Computed values

Q: What does r²SCAN give for Ag4 In1 Y1 (F-43m, cubic)?
A: The mass density is 8.79 g/cc, the cohesive energy of the solid is 3.25 eV/atom and the electronic density of states at the Fermi level N(E_F) is 0.063 per eV per atom.

Task: estimate the r²SCAN result for F6 Hf1 Na2 (P-31m, trigonal).
Answer: static k value 6

Task: estimate the r2SCAN, from the optical spectrum result for breithauptite (NiSb).
Answer: ħω_p (Drude) 6.43 eV

Task: estimate the r²SCAN result for calcite-type InBO3.
Answer: formation enthalpy -2.3 eV/atom

Q: What does r2SCAN+rVV10, for the best-conducting or the mean polarisation give for C1 N1 Na2 (R3m, rhombohedral)?
A: The photon energy for an interband contribution of 1 to the imaginary permittivity (light polarized along the best-conducting direction or polarization-averaged) is 1.14 eV and the lowest plasmon resonance energy (max-conductivity or avg. polarization) is 3.09 eV.

Q: What does optB86b-vdW give for Se6 Ta2 Ti1 (P-31m, trigonal)?
A: The mass density is 7.50 g/cc, the energy above the convex hull of competing phases is 8 meV/atom and the electronic density of states at the Fermi level N(E_F) is 0.49 per eV per atom.

Q: What does r²SCAN give for BaZn2Si2 (I4/mmm)?
A: The total magnetic moment per atom is 0.0 Bohr magnetons per atom.

Task: estimate the r²SCAN result for L12-ordered CuAu3.
Answer: mass density 16.85 g/cc, energy above the convex hull of competing phases 13 meV/atom, cohesive energy of the solid 3.56 eV/atom and electronic density of states at the Fermi level N(E_F) 0.27 per eV per atom

Measurements on CaMg(CO3)2 (R-3) find a formation enthalpy of -2324.5 kJ/mol (dolomite, 298 K).
Q: What does r²SCAN give for dolomite CaMg(CO3)2?
A: The formation enthalpy is -2.3 eV/atom.

Q: What does rev-vdW-DF2 give for Sn2Te3I4 (P-3m1)?
A: The total magnetic moment per atom is 0.0 Bohr magnetons per atom.

Q: What does an optimally tuned hybrid (PBE-based, with a spin-orbit correction) give for Ba1 Cl8 Pb3 (Pm-3m, cubic)?
A: The theoretical direct–fundamental bandgap difference (optimally tuned hybrid functional) is 0.58 eV.

As measured, Ba1 F4 Zn1 (Cmc21) has a refractive index of 1.514 (at 1060 nm, greatest principal value).
Task: estimate the r2SCAN, of the electrons alone, at long wavelengths result for Ba1 F4 Zn1 (Cmc2_1, orthorhombic).
Answer: refr. index 1.552 and linear birefringence 0.032